Simulation summary

formula, symmetry, functional, remark, formation energy [eV/atom]
V4Ni, C2/m, LDA, doubtful: it includes the strain energy of another functional's geometry, -0.06